DFT results

LDA run on Mo6V3Nb3Si4 in #1 (remark: doubtful: it includes the strain energy of another functional's geometry) finished: energy relative to the composition-weighted average of V3Mo3Si2 and Nb3Mo3Si2 in their R32 forms = 27.11 meV per atom